DFT results

LAK on r2SCAN geometries predicts that a Zn atom (with a share of the trapped electrons; neighbours O at 1.93, 2.00 and 2.12 Å; nearest metal Ga at 2.56 Å; 1.77 Å from the defect) at an O vacancy (charge 0; the missing O was bonded to 1 Ga and 2 Zn; nearest metals Ga at 1.5 Å, Zn at 1.8 Å, Zn at 2.1 Å, Ga at 2.8 Å and Ga at 3.3 Å) in amorphous Ga-Zn oxide (Ga:Zn = 1:1) (remark: such values missed their lab check; a learned potential made the glass) has a ⁶⁷Zn quadrupole coupling C_Q (eQV_zz/h) of 21.0 MHz and an EFG tensor asymmetry of 0.64.

LAK on r2SCAN geometries gives an O atom (bonded to 1 In and 2 Ga; 2.91 Å from the defect) at an O vacancy (charge +2; the missing O was bonded to 2 Ga; nearest metals Ga at 1.9 Å, Ga at 2.7 Å, Ga at 2.8 Å, In at 2.8 Å and Ga at 3.1 Å) in amorphous In-Ga oxide (In:Ga = 1:2) (remark: such values missed their lab check; a learned potential made the glass) a ¹⁷O C_Q of 4.62 MHz.